Calculated properties

HSE06 hybrid DFT run on Mg2Cd3S4Te (space group R3m), (11-20)-oriented surface, t_film = 8.3 Å finished: average nearest-neighbor distance ⟨dNN⟩ = 2.476 Å, slab thickness between the outermost nuclei = 7.420 Å, smallest interatomic separation = 2.376 Å
optB88-vdW run on PdCu6Zn (space group P-6m2) finished: density of states within about 0.4 eV of the Fermi energy = 0.311 states/eV per atom
r2SCAN+SOC run on SrCaInN (space group Cmcm), Pb_Ca center, 1 of 8 replaced finished: density of states within about 0.4 eV of the Fermi energy = 0.294 states/eV per atom
HSEsol run on LuVO3 perovskite, (100)-oriented surface, t_film = 8.3 Å (remark: doubtful: the result may have an error that comes from the set-up or the analysis) finished: largest local magnetic moment (spin contribution) = 1.611 Bohr magnetons
vdW-DF3-opt1 run on Zr2NiCu (space group P21/m), (001) surface, 17.8 Å film finished: density of states within about 0.2 eV of the Fermi energy = 0.979 states/eV per atom
LDA (VWN) run on Y2PtAl (space group P4/mmm), (110)-oriented surface, t_film = 12.5 Å finished: density of states within about 0.2 eV of the Fermi energy = 0.658 states/eV per atom
r2SCAN meta-GGA run on Pt2NiAl3 (space group P-4m2), Pd_Pt center, 1 of 8 replaced finished: density of states within about 0.4 eV of the Fermi energy = 0.474 states/eV per atom
r2SCAN+SOC run on Mg2Rh5GaB2 (space group P4/mbm), C_B center, 1 of 8 replaced finished: density of states within about 0.4 eV of the Fermi energy = 0.253 states/eV per atom
GGA-PBEsol run on Rh2PdSi2 (space group P4/mbm), C_i^{×} center, 30-atom simulation cell finished: largest displacement of a host atom = 0.171 Å
r2SCAN+rVV10 run on PtSeS (space group P3m1) (remark: doubtful: it includes the strain energy of another functional's geometry) finished: energy relative to the composition-weighted average of PtSe2 and PtS2 in their P-3m1 forms = 11.83 meV atom⁻¹
v2-sregTM run on MgAg4Al2 (space group R-3m), (0001) surface, 6.9 Å film finished: calculated Eg = 0.00 eV
r2SCAN meta-GGA run on Ga2Al5N7 (space group C2/m) finished: formation energy per atom = -1.07 eV atom⁻¹